Computed values

TlY4S2 [Cmcm, no. 63] by r2SCAN+rVV10 → energy of formation -1.54 eV per atom
Zr2HfMg2 [I4/mmm, no. 139] by RPA on RPBE's orbitals, for r2SCAN's lowest face → surface energy by the RPA 0.85 J/m²